Calculated properties

Formula, Symmetry, Case, Functional, Result
trigonal PbCdAsCl, "P3m1, No. 156", -, vdW-DF-cx, cell volume per atom 26.8 Å^3/atom
tetragonal Ge3Sn, "P-4m2, No. 115", +1.2% uniaxial deformation along [110], GFN1-xTB (tight binding), E(ε) − E(0) 0.736 meV per atom; axial stress under uniaxial loading (tensile positive) 0.741 GPa
B27 titanium monosilicide, -, -3.6% uniaxial deformation along [010], GGA-PBE, cell volume per atom 14.7 Å^3/atom
orthorhombic BaZnF4 (barium zinc fluoride), "Cmc21, No. 36", +0.5% uniaxial deformation along [100], GGA-PBEsol, E(ε) − E(0) 0.099 meV per atom; axial stress under uniaxial loading (tensile positive) 0.385 GPa
trigonal TaHfLaO6, "P312, No. 149", -, PET-OMat-S (machine-learned potential), GH 55.62 GPa; Young's modulus (Voigt–Reuss–Hill average) 146.7 GPa; elastic stiffness coefficient c11 264.7 GPa; elastic stiffness coefficient c12 130.3 GPa; elastic stiffness coefficient c13 88.61 GPa; elastic stiffness coefficient c33 147.4 GPa
ZnTeO4, F-43m, -, GW (G₀W₀@PBE), calculated band-gap energy 3.90 eV
ScAlO3, Cm, -, RPBE, calculated minimum direct energy gap 3.086 eV
face-centered cubic platinum, -, -, PW91+SOC, N(E) within ~0.2 eV of EF 1.582 states/eV per atom; mean Fermi velocity ⟨vF⟩ 4.058 10⁵ m/s